We ran HSE06@PBE on CaCO3 [Ama2] (+2% biaxial strain in the (001) plane) and found that its theoretical band gap is 6.70 eV.